Simulation summary

At the r²SCAN+rVV10//rev-vdW-DF2 level, RuOF4 on CO-precovered Ru(0001) (7.9 CO/nm²) (1.02 nm² cell) (remark: the same calculation in rev-vdW-DF2 missed its lab check on clean surfaces) shows an E_ad (negative = bound) of -4.68 eV and a change in E_ads with respect to the pristine surface (positive = less strongly bound) of 0.73 eV. At the r²SCAN molecular dynamics level, one impact of a neutral 25 eV He atom on clean W(100) (incident along the normal, on a line that passes 1.86 Å from W at the top and 1.99 Å from W at the top, slab at 0 K, depths below the host's highest atom, negative above it) (remark: one trajectory, not a mean) shows a depth z of the projectile 456.3 fs into the simulation of 5.85 angstrom. At the PBEsol at r²SCAN's lattice level, the O–W complex (O(i)–W(In)) in cubic In2O3 (charge +3, C1 symmetry, local vibrational mode: the only one found about its light atoms, mainly a stretch of O-O) (remark: its lab check passed, but had no case like this) shows a mode frequency (harmonic) of 911 cm^-1. At the HSE06 on r²SCAN+rVV10 geometries level, m-phase Hf0.5Zr0.5O2 (P21/c), La dopant at 6.25% of cation sites, O vacancies at 1.56% (charge-compensating) and 1.56% (uncompensated) of O sites (stress-free, one quasi-random Hf15Zr15La2O62 cell) (remark: not checked against measurements) shows a calculated energy band gap (counting any defect levels) of 1.13 eV. According to r²SCAN, an O atom (bonded to 4 Zn; 3.54 Å from the defect) at an O vacancy (charge +2; the missing O was bonded to 1 In and 2 Zn; nearest metals In at 2.2 Å, Zn at 2.7 Å, Zn at 2.8 Å, Zn at 2.8 Å and Zn at 3.0 Å) in amorphous oxide with a metal composition of In:Ga:Zn = 5:1:6 (remark: not checked against measurements; a learned potential made the glass; includes a lasting rearrangement of the glass; without the cell's charged background, about 0.2 eV higher per unit of positive charge; with the core hole its sign may differ) has an initial-state O 1s core-level binding energy shift relative to the O average in the defect-free film of 0.05 eV and a defect-induced initial-state shift in the O 1s binding energy of the same atom of -0.02 eV. At the finite-field PBEsol level, those unreacted N-H bonds that were held in place (17 per cell) around the step N-H* + N-HfCl3* → (N)2HfCl2* + HCl (earlier: HfCl4 binds at N-H and loses Cl as HCl) on NH2/NH-terminated β-Si3N4(0001) (6.0 NH2 nm⁻², 6.0 NH nm⁻²) (1.5 nm² cell) (remark: not checked against measurements; another conformer than in r2SCAN+rVV10; the product may have lower forms; each bond is taken as a local mode) shows a total stretching-mode intensity I_IR after the reaction step (surface-normal field) of 133 km/mol. According to harmonic transition-state theory on r²SCAN+rVV10//rev-vdW-DF2, the reaction OH* → H* + O* on Ru/Si-terminated CsCl-type RuSi(110) precovered with 10.3 O per nm² (0.97 nm² cell) (remark: the same calculation in rev-vdW-DF2 missed its lab check on clean surfaces' barriers; the surface itself rearranges; the layer rearranges into a lower form than its reference; the layer has a lower arrangement that the search missed; counts from the reactant's rearranged layer; may include a further rebuilding of the surface; the barrier may be too low, as DFT didn't follow the whole path) has a log10 of the forward rate constant in s⁻¹ at 200 °C of 2.8, a log10 of the forward rate constant in s⁻¹ at 300 °C of 4.5 and a log10 of the forward rate constant in s⁻¹ at 400 °C of 5.7. At the rev-vdW-DF2 level, Ir(C2H4)2(acac) adsorbed on Ir(211) precovered with 2.2 B per nm² (1.82 nm² cell, acac: acetylacetonate) (remark: it may split as it lands) shows a nearest surface B distance from adsorbate Ir of 2.20 angstrom, a shortest iridium-iridium bond from adsorbate to surface of 2.73 angstrom, a nearest surface Ir distance from adsorbate C of 2.17 angstrom, a nearest surface Ir distance from adsorbate H of 1.83 angstrom, a nearest surface Ir distance from adsorbate O of 2.12 angstrom and a longest Ir–C bond in the adsorbed species of 2.20 angstrom. At the r²SCAN level, an O atom (bonded to 1 In and 2 Ga; 2.28 Å from the defect) at interstitial H (charge -1; as a hydroxyl; nearest metals In at 2.5 Å, In at 2.6 Å, In at 2.7 Å, Ga at 2.8 Å and Ga at 3.1 Å) in amorphous indium gallium oxide with an atomic In:Ga ratio of 2:1 (remark: such values missed their lab check; a learned potential made the glass; metals trap two of the electrons, and in HSE06 such forms are almost never as stable as charge +1; includes a lasting rearrangement of the glass) shows a ¹⁷O quadrupole coupling C_Q (eQV_zz/h) of 5.52 MHz and a quadrupole asymmetry parameter η of 0.29. At the HSE level, the vacancy–Ti complex (V(Mg)–Ti(Mg)) in MgO (magnesium oxide) (charge -2, spin 1, about C2v symmetry, nucleus: Ti with 6 O at 2.09 to 2.21 Å, part of the defect and with the most spin) (remark: transition-metal guests' couplings missed their lab check; the orbital term is left out, and may be large) shows a dipolar hyperfine constant T for ⁴⁷Ti (A∥ = a_iso + 2T) of -7.58 MHz. According to r²SCAN, one impact of a neutral 5 eV H atom on Si(100)-(2×1) with H-saturated dimers (1 H on each dimer Si) (incident along the normal, on a line that passes 1.92 Å from Si 1.2 Å below the top and 0.14 Å from Si 2.5 Å below the top, slab at 0 K, at the moment of the greatest force on the projectile) (remark: not checked against measurements; one trajectory, not a mean) has a potential energy V (zero for the slab at rest with the projectile far away) of 4.58 eV. According to RPBE, the vacancy–Ag complex (V(Pt)–Ag(Pt)) in Pt (in the lowest form on its migration path) (remark: a rival form or path lies close; the same calculation in PBEsol missed its lab check) has a lowest principal elastic dipole moment (positive sign: defect expands the lattice) of -7.8 eV, an intermediate eigenvalue of the elastic dipole tensor (positive for lattice expansion) of -6.8 eV and a P_1 (elastic dipole principal values ordered P_1 ≥ P_2 ≥ P_3, positive for dilatation of the crystal) of -6.4 eV.